Calculated properties

* La₄Si₂O₇Se₃ (space group #141): HISS calculated Eg (HISS) 3.72 eV, calculated HISS minimum direct gap minus fundamental gap 0.03 eV